Simulation summary

1. grain-boundary Ta in fcc Cu, S11 (113)[1-10] symmetric tilt boundary, substituting on the most open Cu site, one solute atom per 0.85 nm²: r2SCAN (remark: this method missed its lab check) energy change on moving the solute from a substitutional site in bulk Cu to the segregation site -0.29 eV